Calculations on ScPtNiGa (space group P63mc) with HSE06 yield a density of states within about 0.2 eV of the Fermi energy of 0.536 states/eV per atom.
Calculations on a (10-11) film of Pt2PdIn4 (about 7 Å thick (on the ordered crystal's own axes)) with PBEsol (remark: doubtful) yield a density of states within about 0.2 eV of the Fermi energy of 0.439 states/eV per atom.
With HSE12s, we obtain for BaTiH4 (space group R-3m) a density of states within about 0.2 eV of the Fermi energy of 0.321 states/eV per atom.
Calculations on a (100) surface slab of PdAu4In (film thickness ~9 Å, plane indexed on the ordered lattice) with MGGAC (remark: doubtful) yield a density of states within about 0.2 eV of the Fermi energy of 0.505 states/eV per atom.
With PBEsol, we obtain for the (110) surface of MgAu2Bi (space group P4/mmm) (12.1 Å thick layer) (remark: doubtful) a density of states within about 0.2 eV of the Fermi energy of 0.320 states/eV per atom.
With LDA, we obtain for a (100) surface slab of YZnGa3 (thickness ≈ 8 Å) (remark: doubtful) a density of states within about 0.2 eV of the Fermi energy of 0.327 states/eV per atom.
With PBEsol, we obtain for the (110) surface of Mg4ZnSn3 (space group P4/mmm) (11.3 Å film) a density of states within about 0.2 eV of the Fermi energy of 0.419 states/eV per atom.
Calculations on the (110) surface of V3Ru (space group Fm-3m) (8.4 Å thick layer) with r2SCAN+SOC yield a density of states within about 0.2 eV of the Fermi energy of 1.001 states/eV per atom.
With PBEsol, we obtain for the (101) surface of V3Cr2Ru (space group P4/mmm) (8.3 Å thick layer) a density of states within about 0.2 eV of the Fermi energy of 0.918 states/eV per atom.
With rVV10, we obtain for a 2D sheet of TaMnTe2 (space group P21/c) (thickness 1 layer) a density of states within about 0.2 eV of the Fermi energy of 0.689 states/eV per atom, a spin polarization ratio near the Fermi energy of 21.06 % and a maximum site-projected spin moment of 0.633 Bohr magnetons.
With r2SCAN, we obtain for the (110) surface of WRu2Si (space group P4/mmm) (4.0 Å thick layer) a density of states within about 0.2 eV of the Fermi energy of 1.020 states/eV per atom.
With HSE06, we obtain for the (100) surface of TiCoAl (space group I4mm) (5.6 Å thick layer) a density of states within about 0.2 eV of the Fermi energy of 0.290 states/eV per atom, a spin polarization ratio near the Fermi energy of -3.30 % and a maximum site-projected spin moment of 1.753 Bohr magnetons.
Calculations on the (100) surface of La2Al2Ge (space group Cmcm) (8.2 Å film) with r2SCAN+SOC (remark: doubtful: the cells may differ in a second way, such as a distortion that only some of them made, so their differences needn't come from the stated change) yield a density of states within about 0.2 eV of the Fermi energy of 0.497 states/eV per atom.
Calculations on a (110) surface slab of BaCd (~9 Å thick, outermost Ba replaced by Y) with HSE06 yield a density of states within about 0.2 eV of the Fermi energy of 0.695 states/eV per atom.
Calculations on the (11-20) surface of Ba6NiCu (space group P-31c) (7.6 Å thick layer) with SG4 yield a density of states within about 0.2 eV of the Fermi energy of 1.040 states/eV per atom.
With PBEsol, we obtain for the (010) surface of AgCu3Au4Sn4 (space group C2/m) (6.5 Å thick layer) (remark: doubtful: the k-mesh, or the interpolation on it, may be too coarse) a density of states within about 0.2 eV of the Fermi energy of 0.329 states/eV per atom.
With r2SCAN, we obtain for the (11-20) surface of Y5N (space group R-3m) (5.2 Å film) a density of states within about 0.2 eV of the Fermi energy of 1.641 states/eV per atom.
With LDA, we obtain for the (101) surface of VMo2B2 (space group P4/mbm) (6.9 Å thick layer) a density of states within about 0.2 eV of the Fermi energy of 0.623 states/eV per atom.
With r2SCAN, we obtain for the (100) surface of V8Ir (space group I4/mmm) (13.3 Å thick layer) a density of states within about 0.2 eV of the Fermi energy of 1.091 states/eV per atom.
Calculations on the (001) surface of YNbSi (space group P4/nmm) (15.4 Å film) with HSE06 yield a density of states within about 0.2 eV of the Fermi energy of 0.725 states/eV per atom.
Calculations on the (100) surface of YNi2Al2 (space group I4/mmm) (6.0 Å film) with PBEsol (remark: doubtful) yield a density of states within about 0.2 eV of the Fermi energy of 0.787 states/eV per atom.
With mBEEF, we obtain for AuAsTe (space group Cm) a density of states within about 0.2 eV of the Fermi energy of 0.297 states/eV per atom and a Fermi-surface average of vF of 7.359 10⁵ m/s.
With r2SCAN, we obtain for the (0001) surface of CaPd3Au2 (space group R-3m) (7.0 Å film) a density of states within about 0.2 eV of the Fermi energy of 0.455 states/eV per atom.
With HSE06, we obtain for the (10-10) surface of ZrCoC (space group P-62m) (5.1 Å thick layer) (remark: doubtful: the cells may be in different spin or electronic states, so their differences needn't come from the stated change) a density of states within about 0.2 eV of the Fermi energy of 0.191 states/eV per atom, a spin polarization ratio near the Fermi energy of -0.98 % and a maximum site-projected spin moment of 2.047 Bohr magnetons.